r2SCAN gives monoclinic Ti4Co2LiIn4 in P2/m a mean distance between the lithium site and the 10 closest atoms of 2.991 Å.